DFT results

| formula | space group | case | method | theoretical bandgap [eV] |
|---|---|---|---|---|
| TaNbC2 | P-6 | -3% biaxial strain in the (10-10) plane | PBE | 0.00 |
| CoBC | P-6m2 | at 1.5 GPa | SCAN | 0.00 |
| Y2Sc3AlN6 | C2/m | at 5 GPa | HSE06+D3(BJ) | 1.17 |
| CsMgF3 | Pm-3m | - | SCAN | 7.97 |